Formula, Symmetry, Case, Theory, Result
MoCo2, Immm, under biaxial strain of +1% in the (001) plane, PBEsol, lowest ω_opt(Γ) (< 0 if imaginary) 142.8 cm⁻¹
CdSe, P42/mnm, sheared by +1.2% between the [110] and [001] axes, HSE12, lowest ω_opt(Γ) (< 0 if imaginary) 17.41 cm⁻¹
C9Si, R3m, -, PET-OMat-S (machine-learned potential), lowest ω_opt(Γ) (< 0 if imaginary) 227.1 cm⁻¹
Ni2Co3Pd, P-6m2, -0.5% biaxial strain in the (11-20) plane, EAM (force field), lowest ω_opt(Γ) (< 0 if imaginary) 57.37 cm⁻¹
ordered In0.5Ga0.5As0.75Sb0.25, P3m1, -, LDA, lowest ω_opt(Γ) (< 0 if imaginary) 29.07 cm⁻¹
SrCu2Sn2, C2/m, +2% uniaxial deformation along [001], HSE06, lowest ω_opt(Γ) (< 0 if imaginary) 90.25 cm⁻¹
TaNbMo8, Cmmm, +1% biaxial strain in the (001) plane, r2SCAN, lowest ω_opt(Γ) (< 0 if imaginary) 107.8 cm⁻¹
CuF3, R-3c, under biaxial strain of -2.4% in the (10-10) plane, PET-OMAD-S+D3(BJ) (machine-learned potential), lowest ω_opt(Γ) (< 0 if imaginary) 125.9 cm⁻¹
ordered In0.2Al0.8N, R-3m, under biaxial strain of +1.6% in the (0001) plane, r2SCAN, lowest ω_opt(Γ) (< 0 if imaginary) 119.1 cm⁻¹; average κL at 300 K 12.64 W/mK; lattice thermal conductivity perpendicular to the c axis at 300 K 14.37 W/mK; c-axis κ_lat at 300 K 9.161 W/mK; directionally averaged lattice thermal conductivity at 300 K without isotope scattering 12.65 W/mK
Ag3NbS2TeSe, Cm, under biaxial strain of -2% in the (001) plane, PBEsol, lowest ω_opt(Γ) (< 0 if imaginary) 42.74 cm⁻¹; mean high-frequency relative permittivity 6.558; static refractive index n(0) averaged over directions 2.561
Zn2STe, P3m1, -1.2% biaxial strain in the (11-20) plane, Stillinger-Weber (force field), lowest ω_opt(Γ) (< 0 if imaginary) 35.89 cm⁻¹
Ti3NbRu4, P4/mmm, -, PET-OMat-S (machine-learned potential), lowest ω_opt(Γ) (< 0 if imaginary) 80.68 cm⁻¹
SrGaAlS4, P4/nbm, -, PET-MAD-S 1.6 (machine-learned potential), lowest ω_opt(Γ) (< 0 if imaginary) 62.14 cm⁻¹; average κL at 300 K 3.240 W/mK; lattice thermal conductivity perpendicular to the c axis at 300 K 1.990 W/mK; c-axis κ_lat at 300 K 5.740 W/mK; directionally averaged lattice thermal conductivity at 300 K without isotope scattering 3.264 W/mK
L12 Pt3Ag, Pm-3m, -1.6% uniaxial strain along [001], rVV10, lowest ω_opt(Γ) (< 0 if imaginary) 109.7 cm⁻¹
Au2SbAsS4, P1, "-3% equibiaxial strain in (010), other strain components zero", PBEsol, lowest ω_opt(Γ) (< 0 if imaginary) 39.35 cm⁻¹
ordered AlP0.25As0.5Sb0.25, Pmm2, -, PET-MAD-S 1.6 (machine-learned potential), lowest ω_opt(Γ) (< 0 if imaginary) 72.60 cm⁻¹; average κL at 300 K 32.18 W/mK; directionally averaged lattice thermal conductivity at 300 K without isotope scattering 32.52 W/mK